Simulation summary

We ran harmonic transition-state theory on RPBE//rev-vdW-DF2 on IrH(PF3)4(ads) → IrH(PF3)3(ads) + PF3(ads) on IrSi(011) with Si termination, axes b < a < c (remark: no saddle, as the path falls straight to the products; the reactant is unbound in this method, so this means little) and found that its log10 of the forward rate constant in s⁻¹ (200 °C) is 6.0, its log10 of the forward rate constant in s⁻¹ (300 °C) is 7.2 and its log10 of the forward rate constant in s⁻¹ (400 °C) is 8.0.